DFT results

| compound | space group | method | average volume per atom [Å³ per atom] |
|---|---|---|---|
| Sc2PBi | P63/mmc | HISS+SOC | 22 |